Q: What does optB88-vdW give for 1T-PtSe2 [P-3m1] (remark: doubtful: it includes the strain energy of another functional's geometry)?
A: The ΔH<sub>f</sub> is -0.36 eV atom⁻¹.